[r2SCANh] Ca2GeO6Ti [I4/m]: calculated electronic band gap = 4.4 eV
[rev-vdW-DF2] cobalt nickel nitride Co4Ni4N [I4/mmm]: calculated electronic band gap = 0.0 eV